Simulation summary

Q: What does HSE06 give for PtC₂O₄ in P2₁/c?
A: The computed band gap is 2.88 eV.